Calculated properties

Formula, System, Theory, Remark, Result
V_GaH_2 complex near the Al2O3/GaN(0001) interface, "3.4 Å deep in GaN, interface 1, Ga-face (0001) GaN/Al2O3", DFT-HSE06, one site in one model; includes a wider rearrangement of the stack; an unsure charge correction; this method missed its lab check, transition level above valence band of GaN (+5/+3) 0.43 eV
N vacancy plus H close to the interface between SiO2 and a polar face of GaN, "3.9 Å deep in GaN, interface 1, Ga-face (0001) GaN/SiO2", DFT-HSE06, one site in one model; a metastable level; this method missed its lab check, transition level above valence band of GaN (+1/0) 1.91 eV
interstitial H near the Al2SiO5/GaN(0001) interface, "depth 1.8 Å in GaN from interface 1 between Ga-face (0001) GaN and Al2SiO5, coordinated by 1 N at q = +1, by 1 Ga at q = -1", DFT-HSE06, one site in one model; its depth differs with its charge; this method missed its lab check, transition level above valence band of GaN (+1/-1) 2.69 eV; transition level below conduction band of GaN (+1/-1) 0.52 eV; transition level above valence band of amorphous Al2SiO5 (+1/-1) 3.48 eV; transition level below conduction band of amorphous Al2SiO5 (+1/-1) 2.24 eV